Simulation summary

vanadium platinum telluride (VPtTe4) (P2/m), at a pressure of 4 GPa | DFT-PBEsol | maximum first-shell bond length around platinum 2.709 angstrom | volume strain εV -6.239 %